Calculations on LiZrCo4 (F-43m) with DFT (r2SCAN) yield a mass per unit volume of 7.10 g cm⁻³, a cohesive energy per atom of 4.45 eV per atom and a density of states at the Fermi level of 1.048 per eV per atom.
Calculations on Ru2O2(SO4) (P21/c) with r²SCAN+U yield a mass per unit volume of 5.61 g cm⁻³ and an energy relative to competing phases of 17 meV per atom.
With r²SCAN+rVV10, we obtain for Ni2HfZrS6 (P3m1) a mass per unit volume of 5.03 g cm⁻³, a cohesive energy per atom of 5.32 eV per atom and a density of states at the Fermi level of 0.256 per eV per atom.
With r²SCAN+U+rVV10, we obtain for Cu2As2O7 (Fdd2) a mass per unit volume of 4.95 g cm⁻³ and an energy relative to competing phases of 19 meV per atom. When Cu2As2O7 (monoclinic) is measured, the density is 4.67 g/cm³.
With DFT (r2SCAN), we obtain for La2Fe3Sn5 (P2) a mass per unit volume of 7.24 g cm⁻³, an energy relative to competing phases of 67 meV per atom, a cohesive energy per atom of 4.20 eV per atom and a density of states at the Fermi level of 0.53 per eV per atom.
Calculations on Ru2VO4F2 (Pnnm) with r²SCAN+U yield a mass per unit volume of 5.98 g cm⁻³ and a density of states at the Fermi level of 0.186 per eV per atom.
With r²SCAN+rVV10, we obtain for LaGeP2 (C2/m) a mass per unit volume of 5.21 g cm⁻³ and a density of states at the Fermi level of 0.12 per eV per atom.
Calculations on Cs2CeF6 (Cmcm) with r²SCAN+rVV10 yield a mass per unit volume of 5.08 g cm⁻³, an energy relative to competing phases of -36 meV per atom and a cohesive energy per atom of 4.93 eV per atom.
With DFT (r2SCAN), we obtain for ZnGa2GeN4 (Pmn21) a mass per unit volume of 6.09 g cm⁻³ and a cohesive energy per atom of 4.27 eV per atom.
With DFT (r2SCAN), we obtain for La2FeNi9 (Immm) a mass per unit volume of 8.40 g cm⁻³, an energy relative to competing phases of 9 meV per atom, a cohesive energy per atom of 4.75 eV per atom and a density of states at the Fermi level of 0.64 per eV per atom.
Calculations on ZrB8 (P-3m1) with DFT (r2SCAN) yield a mass per unit volume of 3.90 g cm⁻³, an energy relative to competing phases of 352 meV per atom, a cohesive energy per atom of 6.14 eV per atom and a density of states at the Fermi level of 0.11 per eV per atom.
Calculations on Mg5CBi2 (Pnma) with r²SCAN+rVV10 yield a mass per unit volume of 5.21 g cm⁻³, an energy relative to competing phases of 78 meV per atom, a cohesive energy per atom of 2.85 eV per atom and a density of states at the Fermi level of 0.09 per eV per atom.